Calculated properties

- NiSiO₄ (space group No. 164): r2SCAN+U bulk modulus 62 GPa
- Ti₄NbN₅ (space group No. 87): r2SCAN bulk modulus 302 GPa
- In2SnSe4 (space group P-3m1): r2SCAN bulk modulus 24 GPa
- YScTe3Se (space group P-1): r2SCAN bulk modulus 42 GPa
- SnV₆O₁₂ (space group No. 148): r2SCAN bulk modulus 222 GPa
- NiGaO₃ (space group No. 2): r2SCAN+U bulk modulus 210 GPa
- Cu₂V₂Te₃ (space group No. 194): r2SCAN bulk modulus 69 GPa
- Ag₂HgZn₂ (space group No. 166): r2SCAN+rVV10 bulk modulus 95 GPa
- Mg₂Ti₃WN₆ (space group No. 160): r2SCAN bulk modulus 259 GPa
- W₂Tc₅Ge₂ (space group No. 63): r2SCAN bulk modulus 285 GPa
- ordered Ba₀.₅Ca₀.₅ZnO₂ (space group No. 14): r2SCAN bulk modulus 85 GPa
- Ga4Sb3As (space group I-42m): r2SCAN bulk modulus 57 GPa